Calculated properties

B2 Ti1 V1 (space group Pm); RPA@r2SCAN; energy of mixing ΔE_mix (reference states: VB and TiB, both in space group Cmcm) 1.597 meV per atom